| crystal | symmetry | functional | net spin moment [Bohr magnetons per atom] |
|---|---|---|---|
| URh3B2 | P6/mmm | GGA-PBE | 0.37 |
| Ti(SeO$_{3}$)$_{2}$ | P2$_{1}$, no. 4 | r²SCAN+rVV10 | 0.00 |
| Ni5V2O8F4 | C2/m | r²SCAN+rVV10 | 0.00 |
| SrCO3 | Pmmn | GGA-PBE | 0.00 |